Simulation summary

We ran r2SCAN+rVV10 on ScTe2 (P-3m1) and found that its modulus of rigidity (G) is 5 GPa and its modulus of elasticity is 15 GPa.

When RbHf2(AsO4)3 (R-3c) is calculated with r2SCAN, the depth of the in-gap state of the self-trapped hole is 2.42 eV and the self-trapping energy EST of a hole is 0.844 eV.

We ran RPBE on the TaGe (110) surface (Pnma) (slab: large) and found that its energy of hydrogen adsorption with the revised Perdew–Burke–Ernzerhof (RPBE) functional is -0.231 eV.

When the Zn3Se2S (100) surface (Cmc21) is calculated with r2SCAN+rVV10, the ionization potential (IP) is 6.19 eV.

We ran r2SCAN on the TbNi2Sb2 (113) surface (P4/nmm) (spin-restricted) and found that its work function φ is 4.24 eV.

We ran r2SCAN+rVV10 on La2SbI2 (R-3m) (orbitals: I La Sb) and found that its Sb p-orbital character of the states at EF in the freestanding monolayer is 3 %.

When V3N2 (R-3c) is calculated with r2SCAN+rVV10, the compression modulus is 305 GPa.

We ran r2SCAN on ordered ZrGe0.5Si1.5 (C2221) and found that its compression modulus is 130 GPa.

When Rb16Li8Al8H47F (P1) is calculated with r2SCANh, the theoretical Eg (with SOC) is 3.74 eV, the density ρ is 2.44 g/cm³ and the E_hull (compound itself excluded from the hull) is 1 meV/atom.

We ran HSE06 on Li2NiSnO4 (P2/m) and found that its magnetization M is 0.00 μ_B/atom.

We ran r2SCAN on the V2Rh5Ge (112) surface (P4/mmm) (slab: large) and found that its ΔE_O* (r2SCAN) is -1.02 eV.

When NiAs-type FeSb (P63/mmc) is calculated with r2SCAN, the compression modulus is 72 GPa.

When a neutral Sn vacancy in Pt2Sn3 (P63/mmc) is calculated with r2SCAN, the change in total cell magnetization due to one vacancy is 0.00 μ_B.

We ran r2SCAN on Dy3GaO6 (Cmc21) (remark: 4f moments left out) and found that its magnetization M is 0.00 μ_B/atom.

We ran r2SCAN on Sc2O (P-3m1) and found that its volume per atom is 15.4 Å3/atom.

We ran r2SCAN on Tb3Ni6Al2 (Im-3m) and found that its compression modulus is 108 GPa.

When MgAg2Cd (Fm-3m) is calculated with r2SCAN, the modulus of rigidity (G) is 25 GPa and the modulus of elasticity is 69 GPa.

When the CaInO2Cl (001) surface (C2/m) is calculated with band alignment in G0W0 (on r2SCAN's bands), the quasiparticle ionisation energy (IE) from G_0W_0 is 7.74 eV and the electron affinity χ of the lowest-energy surface from G_0W_0 is 2.65 eV.

We ran r2SCAN on Lu8MnGe3O20 (P1) and found that its volume per atom is 13.3 Å3/atom.

When the (001) surface of CaGa(HPO4)(PO4)·2H2O (P21) is calculated with r2SCAN+rVV10, the surface formation energy is 0.64 J/m2.

We ran r2SCAN on V2Rh5Si (Pbam) and found that its largest atomic magnetic moment is 1.10 μ_B, its magnetisation μ0M is 0.00 T, its abs((N_↑ − N_↓)/(N_↑ + N_↓)) at EF is 0.00 % and its E(lowest non-FM order) − E(FM) is -8 meV per magnetic atom.

We ran r2SCAN on LuTiTaO6 (Pna21) and found that its modulus of rigidity (G) is 101 GPa and its modulus of elasticity is 258 GPa.

We ran band alignment in G0W0 (on r2SCAN's bands) on the CdAu2GeSe2S2 (201) surface (C2) (remark: from the mean of two faces 0.4 eV apart) and found that its quasiparticle ionisation energy (IE) from G_0W_0 is 7.15 eV and its electron affinity χ of the lowest-energy surface from G_0W_0 is 4.36 eV.

When Ag2CuPSe4 (P1) (spin-restricted) is calculated with r2SCAN, the volume per atom is 22.8 Å3/atom.

We ran r2SCAN+rVV10 on the ThFe2SiC (112) surface (Cmcm) (spin-restricted) and found that its surface formation energy is 2.07 J/m2.

When Cu2CdSnSeS3 (Cm) is calculated with r2SCANh, the magnetization M is 0.00 μ_B/atom.

When Sr2CaI6 (P42/mnm) is calculated with HSE06, the magnetization M is 0.00 μ_B/atom.

When Ho3Tl5 (Cmcm) is calculated with r2SCAN, the compression modulus is 63 GPa.

When Cd2TeS (Cm) is calculated with HSE06, the theoretical smallest direct gap is 1.42 eV and the theoretical Eg (with SOC) is 1.29 eV.

We ran r2SCAN+U+rVV10 on Sr2Mn2O5 (Pbam) and found that its density ρ is 5.41 g/cm³ and its E_hull (compound itself excluded from the hull) is -19 meV/atom.

We ran r2SCAN on Ba3AuIn (Pnma) (slab: large) (remark: −2.60 eV on another face) and found that its ΔE_O* (r2SCAN) is -2.95 eV.

When the (1-11) surface of BiIn24Al7N32 (P1) is calculated with r2SCAN, the surface formation energy is 1.44 J/m2.